DFT results

crystal  symmetry  case  functional  remark  result
monoclinic Pb$_{2}$SO$_{5}$  No. 12  In substituting for Pb (5-fold site), 25% In  mBJ  -  net spin magnetisation per cell 1 Bohr magnetons; largest on-site spin moment 0.576 Bohr magnetons
monoclinic GeSi$_{2}$  No. 8  neutral vacancy on the Si sublattice (site 8 of 8), 36-atom cell  HSE  doubtful  net spin magnetisation per cell 0.000 Bohr magnetons